DFT results

Rh on Si's site in Si2ON2 in Cmc21 was studied in DD-RSH-CAM (remark: less sure for a partly filled d or f shell; the host's gap may be too wide), where its transition level above valence band (+1/0) equals 1.91 eV, its transition level below conduction band (+1/0) equals 6.20 eV, its transition level above valence band (0/-1) equals 3.50 eV, its transition level below conduction band (0/-1) equals 4.61 eV, its transition level above valence band (-1/-2) equals 4.86 eV and its transition level below conduction band (-1/-2) equals 3.25 eV.
Within r2SCAN, $\mathrm{Hg_{Ga}}$ in GaN (gallium nitride) (most favourable atomic arrangement for each defect charge) (remark: not checked against measurements) is found to have a transition level above valence band (0/-1) of 0.44 eV, a pressure coefficient of the transition level's height above the valence band (0/-1) of 2 meV/GPa and a pressure coefficient of the transition level's depth below the conduction band (0/-1) of 34 meV/GPa. Experimentally, GaN (wurtzite, P63mc) has a defect level above the valence band of 0.41 eV (for Hg, acceptor, Ga site).
Within HSE06, substitutional defect H_Se in an unsupported GaSe sheet one monolayer thick (remark: such values missed their lab check) is found to have a transition level above valence band (+1/0) of 1.43 eV, a transition level below conduction band (+1/0) of 1.41 eV, a transition level relative to the vacuum level (+1/0) of -4.88 eV, a transition level above valence band (0/-1) of 1.58 eV, a transition level below conduction band (0/-1) of 1.27 eV and a transition level relative to the vacuum level (0/-1) of -4.74 eV.
Within r2SCAN+rVV10 on r2SCAN geometries, an Cu atom dissolved interstitially in amorphous SiOCN with 11% H content (most stable site in each amorphous cell, cell-averaged) (remark: not checked against measurements; the glass is a bond-switching model; inside a band) is found to have a transition level above valence band (+2/+1) of -0.38 eV.
$\mathrm{Na_{Hf}}$ in monoclinic hafnia (total spin moment of 1 μB in the -2 charge state and 0 μB in the -3 charge state) was studied in HSE06 (remark: one charge is never the lowest (negative U)), where its transition level above valence band (-2/-3) equals 1.38 eV and its transition level below conduction band (-2/-3) equals 4.34 eV.
Within HSE06, Y on Si's site in beta-Si3N4 in P63/m (net spin 1 μB at charge -2 and 0 μB at charge -3, in a metastable form at charge -2) (remark: one charge is never the lowest (negative U)) is found to have a transition level above valence band (-2/-3) of 4.98 eV and a transition level below conduction band (-2/-3) of 0.78 eV.
Within r2SCAN+rVV10 with HSE06 band edges, interstitial Fe in 2H-MoS2 in P63/mmc (remark: a lower state may be missing; less sure for a partly filled d or f shell) is found to have a transition level above valence band (+1/0) of 0.85 eV and a transition level below conduction band (+1/0) of 0.63 eV.
Within HSE06, $\mathrm{Cu_{Si}}$ in zinc-blende silicon carbide (most favourable atomic arrangement for each defect charge) (remark: the spin is unsure; not checked against measurements) is found to have a transition level above valence band (0/-1) of 1.38 eV, a pressure coefficient of the transition level's height above the valence band (0/-1) of 3 meV/GPa and a pressure coefficient of the transition level's depth below the conduction band (0/-1) of -6 meV/GPa.
Within HSE06 + a hydrogenic model with r2SCAN's band mass, B on O's site in anatase TiO2 in I41/amd (remark: the host's gap is unsure) is found to have a transition level above valence band (+1/0) of 3.68 eV and a transition level below conduction band (+1/0) of 0.00 eV.
Within r2SCAN+rVV10, a vacancy–adatom pair (V_Mo with an adjacent H adatom) in isolated single-layer 2H-MoSe$_{2}$ (remark: such values missed their lab check) is found to have a transition level above valence band (+1/0) of 0.08 eV, a transition level below conduction band (+1/0) of 1.50 eV, a transition level relative to the vacuum level (+1/0) of -5.50 eV, a transition level above valence band (0/-1) of 0.92 eV, a transition level below conduction band (0/-1) of 0.65 eV and a transition level relative to the vacuum level (0/-1) of -4.66 eV.
intralayer Ni interstitial in free-standing monolayer 2H-WSe$_{2}$ was studied in r2SCAN+rVV10 (remark: the same atoms are lower as another defect; such values missed their lab check), where its transition level above valence band (0/-1) equals 1.82 eV, its transition level below conduction band (0/-1) equals -0.12 eV and its transition level relative to the vacuum level (0/-1) equals -3.53 eV.
Within rev-vdW-DF2, substitutional defect Cu_Ga in an unsupported GaS sheet one monolayer thick (remark: such values missed their lab check) is found to have a transition level above valence band (+2/+1) of -0.98 eV, a transition level below conduction band (+2/+1) of 3.40 eV, a transition level relative to the vacuum level (+2/+1) of -7.42 eV, a transition level above valence band (+1/0) of -0.35 eV, a transition level below conduction band (+1/0) of 2.78 eV and a transition level relative to the vacuum level (+1/0) of -6.80 eV.
Na on Sn's site in free-standing monolayer 1T-SnS2 was studied in r2SCAN+rVV10 + SOC (remark: the same atoms are lower as another defect; such values missed their lab check), where its transition level above valence band (0/-1) equals 1.24 eV, its transition level below conduction band (0/-1) equals 0.71 eV and its transition level relative to the vacuum level (0/-1) equals -5.87 eV.
Within r2SCAN, the N dopant at the O site of amorphous Ga-Zn-O with cation ratio Ga:Zn = 1:5 (original O-site coordination: 1 Ga + 3 Zn at 1.84, 1.96, 2.06 and 2.15 Å, respectively) (remark: a learned potential made the glass; not checked against measurements, and a related check on crystals missed; one site in one model) is found to have a transition level above valence band (+1/-1) of 0.12 eV.
$\mathrm{Au_{Al}}$ in Al$_{7}$InN$_{8}$ in Cm (ordered alloy, Wyckoff position 4b, coordinated by 4 N at an average distance of 1.90 Å) was studied in DD-RSH-CAM (remark: spin-orbit coupling matters here, and is left out; less sure for a partly filled d or f shell; a charge may not be stable; a lower state may be missing), where its transition level above valence band (+2/+1) equals 0.24 eV and its transition level below conduction band (+2/+1) equals 4.99 eV.
$\mathrm{Ta_{Al}}$ in Al$_{7}$ScN$_{8}$ in Cm (ordered compound, not a random alloy, Wyckoff site 2a, 4 × N at d$_{avg}$ = 1.91 Å) was studied in DD-RSH-CAM (remark: spin-orbit coupling matters here, and is left out; less sure for a partly filled d or f shell), where its transition level above valence band (+2/+1) equals 3.76 eV, its transition level below conduction band (+2/+1) equals 2.26 eV, its transition level above valence band (+1/0) equals 4.48 eV, its transition level below conduction band (+1/0) equals 1.54 eV, its transition level above valence band (0/-1) equals 5.20 eV and its transition level below conduction band (0/-1) equals 0.81 eV.
Cl on O's site next to interstitial H in α-Al2O3 in R-3c (in its lowest form at each charge) was studied in HSE06 (remark: not checked against measurements), where its transition level above valence band (+2/0) equals 5.21 eV, its pressure coefficient of the transition level's height above the valence band (+2/0) equals -1 meV/GPa and its pressure coefficient of the transition level's depth below the conduction band (+2/0) equals 52 meV/GPa.
Within r2SCAN, the $\mathrm{Te_{Si}}$-$\mathrm{Vac_{Si}}$ associate in Si (silicon) (total spin moment of 2 μB in the 0 charge state and 1 μB in the -1 charge state) (remark: the spin is unsure; this method missed its lab check) is found to have a transition level above valence band (0/-1) of 0.71 eV and a transition level below conduction band (0/-1) of 0.06 eV.
Within DD-RSH-CAM + a hydrogenic model with r2SCAN's band mass, interstitial Cu in In3AlAs4 in P-43m (an ordered alloy) (remark: a lower state may be missing; spin-orbit coupling matters here, and is left out; less sure for a partly filled d or f shell; this method missed its lab check) is found to have a transition level above valence band (+1/0) of 1.15 eV and a transition level below conduction band (+1/0) of 0.00 eV.
W on Ga's site in zinc-blende GaSb in F-43m was studied in HSE06 (remark: an unsure finite-size correction; spin-orbit coupling matters here, and is left out; less sure for a partly filled d or f shell; a charge may not be stable), where its transition level above valence band (0/-1) equals 0.80 eV and its transition level below conduction band (0/-1) equals 0.08 eV.
$\mathrm{W_{Hf}}$ in HfZrO$_{4}$ (HZO) in Pc (ordered alloy, lowest-energy configuration for each charge state) was studied in HSE06 (remark: not checked against measurements), where its transition level above valence band (+1/0) equals 3.46 eV, its pressure coefficient of the transition level's height above the valence band (+1/0) equals 12 meV/GPa and its pressure coefficient of the transition level's depth below the conduction band (+1/0) equals -1 meV/GPa.
the Ti adatom adsorbed above the outer S atomic plane of free-standing monolayer Janus 2H-MoSSe was studied in rev-vdW-DF2 (remark: such values missed their lab check), where its transition level above valence band (+2/+1) equals 0.07 eV, its transition level below conduction band (+2/+1) equals 1.54 eV, its transition level relative to the vacuum level (+2/+1) equals -5.79 eV, its transition level above valence band (+1/0) equals 0.22 eV, its transition level below conduction band (+1/0) equals 1.40 eV and its transition level relative to the vacuum level (+1/0) equals -5.65 eV.
Within r2SCAN+rVV10 with HSE06 band edges, Cr on Al's site in AlSb in F-43m (remark: spin-orbit coupling matters here, and is left out; less sure for a partly filled d or f shell; this method missed its lab check) is found to have a transition level above valence band (+1/0) of 0.29 eV, a transition level below conduction band (+1/0) of 1.46 eV, a transition level above valence band (0/-1) of 0.82 eV, a transition level below conduction band (0/-1) of 0.94 eV, a transition level above valence band (-1/-2) of 1.45 eV and a transition level below conduction band (-1/-2) of 0.31 eV.
interstitial O in amorphous In-Zn oxide (In:Zn = 1:1) (at a site where it rests at charge 0 as a peroxide ion, with O bonded to Zn at 2.04 Å, In at 2.19 Å, In at 2.21 Å, and O bonded to Zn at 2.16 Å, In at 2.23 Å) was studied in HSE06 (remark: a learned potential made the glass; not checked against measurements, and a related check on crystals missed; one site in one model), where its transition level above valence band (0/-2) equals 1.36 eV.
Within rev-vdW-DF2, tantalum atom replacing molybdenum in a free-standing 2H-MoTe$_{2}$ monolayer (remark: depends on the cell's size; such values missed their lab check) is found to have a transition level above valence band (+1/0) of -0.21 eV, a transition level below conduction band (+1/0) of 1.31 eV and a transition level relative to the vacuum level (+1/0) of -5.29 eV.
$\mathrm{P_{Si}}$ in hafnon (hafnium silicate) (total spin moment of 1 μB in the -2 charge state and 0 μB in the -3 charge state) was studied in r2SCAN (remark: one charge is never the lowest (negative U); it has rearranged away from the named sites; this method missed its lab check), where its transition level above valence band (-2/-3) equals 5.02 eV and its transition level below conduction band (-2/-3) equals 0.98 eV.
Within HSE06, a missing Sn atom in free-standing puckered monolayer SnSe (remark: an unsure charge correction; such values missed their lab check) is found to have a transition level above valence band (+2/0) of -0.18 eV, a transition level below conduction band (+2/0) of 1.78 eV and a transition level relative to the vacuum level (+2/0) of -4.95 eV.
Cu on Y's site in cubic Y2O3 in Ia-3 (on the 8a site with 6 O neighbours at a mean 2.28 Å) was studied in r2SCAN with HSE06 band edges (remark: less sure for a partly filled d or f shell; the host's gap may be too narrow; this method missed its lab check), where its transition level above valence band (+1/0) equals 0.92 eV, its transition level below conduction band (+1/0) equals 4.74 eV, its transition level above valence band (0/-1) equals 2.17 eV, its transition level below conduction band (0/-1) equals 3.48 eV, its transition level above valence band (-1/-2) equals 3.33 eV and its transition level below conduction band (-1/-2) equals 2.32 eV.
Within DD-r2SCAN, $\mathrm{Vac_{Sc}}$ in cubic scandia in Ia$\bar{3}$ (most favourable atomic arrangement for each defect charge) (remark: its two charges lie on unlike sites or axes; not checked against measurements) is found to have a transition level above valence band (0/-3) of 2.25 eV, a pressure coefficient of the transition level's height above the valence band (0/-3) of 13 meV/GPa and a pressure coefficient of the transition level's depth below the conduction band (0/-3) of -5 meV/GPa.
$\mathrm{As_{N}}$ in InN (indium nitride) was studied in r2SCAN with HSE06 band edges (remark: an unsure finite-size correction; not converged with the cell's size; this method missed its lab check), where its transition level above valence band (+1/0) equals 0.47 eV and its transition level below conduction band (+1/0) equals 0.21 eV.
an interstitial Ba atom in amorphous hydrogenated silicon carbonitride, a-SiCN:H, containing 39 at.% H (most stable site in each amorphous cell, cell-averaged) was studied in DD-PBE0 on r2SCAN geometries (remark: not checked against measurements; the glass is a bond-switching model), where its transition level above valence band (+2/0) equals 2.75 eV.
Within r2SCAN, a vacancy of O in wurtzite BeO in P63mc (in its lowest form at each charge) (remark: not checked against measurements) is found to have a transition level above valence band (+1/0) of 3.33 eV, a pressure coefficient of the transition level's height above the valence band (+1/0) of -22 meV/GPa and a pressure coefficient of the transition level's depth below the conduction band (+1/0) of 71 meV/GPa.